Simulation summary

bare Cu(111) slab, bis(cyclopentadienyl)ruthenium adsorbed on a full inhibitor layer of acetylacetone (enol) (bound by Hacac → C5H7O2* + ½ H2; 2.7 per nm²), less one molecule per cell,, supercell area of 1.48 nm² by r²SCAN+rVV10 → closest approach of the molecule's H to any surface Cu atom 2.68 Å, z-position of the precursor Ru relative to the top heavy atom of the undisturbed layer 0.9 Å, net molecular charge in the adsorbed state (Bader partitioning) -0.05 e